rutile TiO2, substitutional Pt impurity at the Ti site (PtTi), charge +2, spin 1, about C1 symmetry, nucleus: Pt with 6 O at 1.91 to 1.97 Å, part of the defect, 1.91 Å from the atom with the most spin; PBEsol on HSE06 geometries (remark: transition-metal guests' couplings missed their lab check; much of the isotropic part may be the PAW potential's error; the orbital term is left out, and may be large); isotropic hyperfine interaction a_iso with platinum-195: -444 MHz